DFT results

- zirconium (Zr), (10-11)-oriented film, t ≈ 10 Å, outermost Zr atoms replaced with Y: revPBE density of states N(E) averaged over approximately E<sub>F</sub> ± 0.2 eV 1.326 states/eV per atom
- HfWS2Se2 in P3m1, neutral Se vacancy (next to 3 Hf), 24-atom cell: rev-vdW-DF2 density of states N(E) averaged over approximately E<sub>F</sub> ± 0.4 eV 0.242 states/eV per atom
- (010) monoclinic GeSi<sub>2</sub>N<sub>4</sub> surface in No. 11, 7.4 Å slab: HSE06@PBE E<sub>vac</sub> − E<sub>CBM</sub> 4.4 eV
- (111) fluorite cadmium fluoride surface, 12.7 Å slab: HSE06@PBE calculated electronic band gap 5.0 eV [observed: bulk CdF2 (cubic fluorite, Fm-3m): band gap 8.0 eV]